Calculated properties

compound  symmetry  case  method  remark  total magnetic moment per atom [μB/atom]
SrLaCo2O5  P4/mmm  -  HSE06 hybrid DFT  -  0.76
Ta2CrFe2Ru  C2/m  -  r2SCAN meta-GGA  -  1.04
tetragonal ordered Hf$_{0.8}$Zr$_{0.2}$Co(110) slab  P4/mmm  d$_{slab}$ = 8.8 Å  r2SCAN meta-GGA  doubtful  0.25
BaMn2PAs  I4mm  (100) surface, 3.8 Å film  optB88-vdW  -  1.13